Simulation summary

r2SCAN+rVV10 run on Li2VF6 (No. 136) finished: rigidity modulus = 35 GPa, Young's modulus E = 89 GPa
learned potential, on a structure that it relaxed and DFT didn't run on ordered CoGa0.5Al0.5(110) slab (No. 225) finished: COOH adsorption energy from a machine learning potential (structure relaxed with that potential, not DFT) = -1.26 eV, HCOO adsorption energy from a machine learning potential (structure relaxed with that potential, not DFT) = -1.63 eV, E_ads(COOH) − E_ads(HCOO) (MLIP energies, MLIP-relaxed geometry, no DFT relaxation) = 0.37 eV
r2SCAN run on wurtzite AlSb (P63mc) finished: crystal density = 4.19 g/cm^3, formation energy ΔE_cp relative to the most competing phases = 8 meV/atom, cohesive energy = 3.33 eV/atom; vs observed: AlSb (F-43m): cohesive energy 160 kcal/mol; AlSb (cubic, F-43m): density 4.26 g/cm³ (298 K)
r2SCAN run on Mg3Zr4Si2 (No. 38) finished: formation energy = -0.3 eV/atom